Calculated properties

| Compound | Space group | Case | Theory | Remark | Mode I critical stress intensity factor from the Griffith criterion, minimized over crack-front directions [MPa m^0.5] | Griffith K_Ic for the toughest crack-front direction [MPa m^0.5] |
|---|---|---|---|---|---|---|
| SiTi | Pnma | cleavage on the (100) plane, FeB prototype, axes ordered b < c < a | r²SCAN | this method missed its lab check; r2SCAN probably overstates the clean faces' magnetism; leaves out plastic flow and lattice trapping | 1.06 | 1.09 |